Calculations on a surface Cu atom (bonded to 9 Cu; level with the surface's top heavy atom; one of 16 alike) of clean (111) surface of copper with RPBE ΔSCF on r²SCAN+rVV10 geometries yield a core-level Cu 2p3/2 binding energy (from the Fermi level, calibrated to one measured line) of 932.50 eV and a core-level Cu 2p3/2 binding-energy shift (relative to the substrate's own line) of -0.31 eV.